Ni at the Σ5 (210)[001] symmetric tilt grain boundary in fcc Cu, substituting for Cu, 7.0 solute atoms per nm² by r2SCAN (remark: the solute's site lies off the boundary plane) => shortest Ni-Cu distance 2.38 Å, Bader charge of the Ni solute -0.07 e, expansion normal to the boundary, relative to the clean one -0.12 Å